{"formula": "Zr(CH3O)(CH3)* → Zr(CH3)* + CH3O* on the Si-terminated ZrSi2(021) surface (c < a < b)", "xc": "optB88-vdW//rev-vdW-DF2", "remark": "this method puts whole depositions too far uphill", "ΔEr (each adsorbed species calculated separately) [eV]": 0.12}
{"formula": "the reaction cyclo[C(CHCH3)CHCHCHCH]* → cyclo[C(CHCH2)CHCHCHCH]* + H* on Rh(100)", "xc": "rev-vdW-DF2", "remark": "not checked against measurements", "ΔEr (each adsorbed species calculated separately) [eV]": -0.33}
{"formula": "elementary step *CH + *O → *C + *OH over Ir(100)", "xc": "RPBE//rev-vdW-DF2", "remark": "not checked against measurements", "ΔEr (each adsorbed species calculated separately) [eV]": 0.06}
{"formula": "bare monoclinic HfO2(-111)", "case": "reaction ZrCp(NMe2)3 → Zr(C5H5)(NMe2)2* + NMe2* (dissociative adsorption), 1.31 nm² cell", "xc": "ωB97M-V//r2SCAN+rVV10", "remark": "not checked against measurements", "E(product) − E(separated reactants) [eV]": -3.68}
{"formula": "Al(CH3)3Cl* splitting into Al(CH3)2Cl* and CH3* on the (110) facet of D0₂₃-ZrAl3, Al-terminated", "xc": "optB88-vdW//rev-vdW-DF2", "remark": "this method puts whole depositions too far uphill", "ΔEr (each adsorbed species calculated separately) [eV]": -0.58}
{"formula": "the reaction Hf(NH)F* → HfF* + NH* on Hf/N-terminated HfN(100)", "xc": "r2SCAN+rVV10//rev-vdW-DF2", "remark": "this method puts whole depositions too far uphill", "ΔEr (each adsorbed species calculated separately) [eV]": 2.30}
{"formula": "the reaction SiH2I2* → SiHI2* + H* on Si-terminated IrSi(011) (axes b < a < c) precovered with 19.1 Ir per nm²", "case": "1.57 nm² cell", "xc": "r2SCAN+rVV10//rev-vdW-DF2", "remark": "not checked against measurements; it may split as it lands; the surface itself rearranges; an adsorbed state may be short-lived", "ΔEr (each adsorbed species calculated separately) [eV]": -1.98}
{"formula": "dissociation of adsorbed SiHCl3 into adsorbed SiHCl2 and Cl on the I-covered, Si-terminated TaSi2(10-12) surface (6.5 I nm⁻²)", "case": "A = 1.53 nm²", "xc": "optB88-vdW//rev-vdW-DF2", "remark": "not checked against measurements; the surface itself rearranges; an adsorbed state may be short-lived; the layer rearranges into a higher form than its reference, and a lower one may exist; the search may have missed a lower arrangement of the layer", "ΔEr (each adsorbed species calculated separately) [eV]": 1.28}
{"formula": "surface reaction AlH2F_ads → AlHF_ads + H_ads on RuAl(110), Al/Ru termination", "xc": "rev-vdW-DF2", "remark": "this method puts whole depositions too far uphill", "ΔEr (each adsorbed species calculated separately) [eV]": 0.04}
{"formula": "adsorbed NH3 → adsorbed NH2 + adsorbed H on Ru(10-15) bearing 1.2 adsorbed chd per nm²", "case": "1.69 nm² cell, chd: 1,3-cyclohexadiene", "xc": "rev-vdW-DF2", "remark": "not checked against measurements", "ΔEr (each adsorbed species calculated separately) [eV]": -0.66}
{"formula": "the reaction Al(CH3)3F* + PtF5* → Al(CH3)2F* + Pt(CH3)F5* on Pt(111)", "xc": "r2SCAN+rVV10//rev-vdW-DF2", "remark": "this method puts whole depositions too far uphill; a bond is so stretched that an adsorbate may be little more than its pieces", "ΔEr (each adsorbed species calculated separately) [eV]": -0.60}
{"formula": "bare α-quartz SiO2(0001), closed by siloxane bridges", "case": "reaction WF6 → WF5* + F* (dissociative adsorption), 1.44 nm² cell", "xc": "HSE06-D3(BJ)//r2SCAN+rVV10 with a ωB97M-V cluster correction", "remark": "not checked against measurements; another bond may react more easily; may be largely strain", "E(product) − E(separated reactants) [eV]": 2.18}
{"formula": "elementary step Si3H8* → SiH3SiH2SiH2* + H* on NiSi(111) (Ni/Si termination) precovered with 1.9 ethylcyclopentadienyl (EtCp) per nm²", "case": "A = 1.54 nm²", "xc": "optB88-vdW//rev-vdW-DF2", "remark": "not checked against measurements", "ΔEr (each adsorbed species calculated separately) [eV]": -1.36}
{"formula": "HfSiO4 in the amorphous state", "case": "reaction Hf-O + CH3OH → Hf-OCH3 + H-O of one molecule with one Hf-O bond, at one 2 Å bond selected for a low transition-state energy, attacked Hf coordinated by 6 O, leaving O by 1 Si and 1 Hf, Hf–O–Si angle 164°", "xc": "PBE0-D3(BJ) on r2SCAN+rVV10 geometries", "remark": "the same calculation in r2SCAN+rVV10 missed its lab check on reaction energies; a learned potential made the glass; other bonds change too; the search is unsure in glasses with a metal", "reaction energy relative to the gas-phase molecule and the pristine glass (negative = exothermic) [eV]": -0.96}
{"formula": "slab of AlN(10-10) with one NH2 adsorbed at each top-layer Al site and one H at each top-layer N site", "case": "etch step *Al + *NH + HF(g) + NH3(g) → *Al-F + *NH-H + NH3(g) (HF splitting its H-F bond over Al and NH, with NH3 as the proton's relay), in-plane cell area of 0.93 nm²", "xc": "r2SCAN+rVV10", "remark": "not checked against measurements; other bonds change too", "reaction energy ΔEr (free reactants → free products) [eV]": -0.79, "energy change on forming the adsorbed products from the separated reactants [eV]": -1.49, "desorption energy of the gas-phase product [eV]": 0.70}
{"formula": "non-crystalline SiOₓ of composition x = 1.75 (Si40O70 cell)", "case": "reaction Si-Si + H2 → Si-H + H-Si of one molecule with one Si-Si bond, at one 2.33 Å bond picked for a low transition state and as typical, with the attacked Si bonded to 3 O and 1 Si, and the leaving Si to 2 O and 2 Si at angles of 103°, 113° and 114° to the bond", "xc": "PBE0-D3(BJ) on r2SCAN+rVV10 geometries", "remark": "the same calculation in r2SCAN+rVV10 missed its lab check on reaction energies; the glass is a bond-switching model", "reaction energy relative to the gas-phase molecule and the pristine glass (negative = exothermic) [eV]": 0.43}
{"formula": "CuCl surface with (110) orientation", "case": "ligand transfer Cl* + Ga(CH3)3 → CH3* + GaCl(CH3)2, which hands CH3 to a top Cu atom (originally bonded to 3 Cl), cell area 1.60 nm²", "xc": "HSE06-D3(BJ)//r2SCAN+rVV10", "remark": "not checked against measurements; other bonds change too; the whole slab distorted, so it may not be the real surface", "energy of the adsorbed product state with respect to the separated reactants [eV]": -0.15}
{"formula": "2×1-reconstructed Si(100) with each dimer atom terminated by one H", "case": "reaction Si-H* + Mn(EtCp)2 → Si-Mn(EtCp)* + EtCpH (ligand exchange on a hydrogen-ended surface), surface supercell of 1.18 nm²", "xc": "r2SCAN+rVV10", "remark": "not checked against measurements; the gas's spin state is unsure; the path was followed in a higher electronic state", "pre-desorption reaction energy, from separated reactants to adsorbed products [eV]": -0.87}
{"formula": "borosilicate glass with a 4:15 molar ratio of boron to silicon (model composition Si30B8O72)", "case": "reaction B-O + H2 → B-H + H-O of one molecule with one B-O bond, min. found across such bonds", "xc": "r2SCAN on r2SCAN+rVV10 geometries", "remark": "the same calculation in r2SCAN+rVV10 missed its lab check on reaction energies; the glass is a bond-switching model", "reaction energy relative to the gas-phase molecule and the pristine glass (negative = exothermic) [eV]": 0.44}
{"formula": "Si3H8* → SiH3SiHSiH3* + H* step on a RhSi(011) surface (MnP type, b < a < c) terminated by Si and precovered with 12.6 Si atoms per nm²", "case": "A = 1.58 nm²", "xc": "rev-vdW-DF2", "remark": "not checked against measurements; the search may have missed a lower arrangement of the layer", "ΔEr (each adsorbed species calculated separately) [eV]": -0.82}
{"formula": "I loss from SiI3* to give SiI2* and I* on the Si-terminated (10-11) facet of hexagonal-phase MoSi2", "xc": "rev-vdW-DF2", "remark": "not checked against measurements; the surface itself rearranges; an adsorbate has partly split", "ΔEr (each adsorbed species calculated separately) [eV]": -0.72}
{"formula": "amorphous Si2N2O", "case": "reaction Si-N + H2S → Si-SH + H-N of one molecule with one Si-N bond, at one 1.69 Å bond picked as typical, with the attacked Si bonded to 3 N and 1 O, and the leaving N to 3 Si at angles of 121° and 139° to the bond", "xc": "PBE0-D3(BJ) on r2SCAN+rVV10 geometries", "remark": "the same calculation in r2SCAN+rVV10 missed its lab check on reaction energies; a learned potential made the glass; other bonds change too; the attacked bond doesn't fully break", "reaction energy relative to the gas-phase molecule and the pristine glass (negative = exothermic) [eV]": 1.54}
{"formula": "surface reaction CH3OH* → CH2OH* + H* over η2-CuAl(001) (Al/Cu termination, b < c < a setting)", "xc": "RPBE//rev-vdW-DF2", "remark": "not checked against measurements", "ΔEr (each adsorbed species calculated separately) [eV]": 0.07}
{"formula": "β-Si3N4(0001) with 6.0 × 10¹⁴ NH2/cm² and 6.0 × 10¹⁴ NH/cm²", "case": "etch step (*N)2(*NH)Zr(NH2) + HF(g) + H2O(g) → (*N)2(*NH)ZrF + H2O(g) + NH3(g) (HF replacing NH2, with H2O as the proton's relay; Zr in place of the reacting Si atom; the site also has a dative bond to *NH), in-plane cell area of 1.50 nm²", "xc": "rev-vdW-DF2//r2SCAN+rVV10", "remark": "not checked against measurements", "reaction energy ΔEr (free reactants → free products) [eV]": -1.38, "energy change on forming the adsorbed products from the separated reactants [eV]": -2.31, "energy to remove the two co-adsorbed product molecules to the gas phase [eV]": 0.93}